trigonal FeZnYO₆ [P312]; DFT-r2SCAN; largest spin moment on one atom: 2.454 μB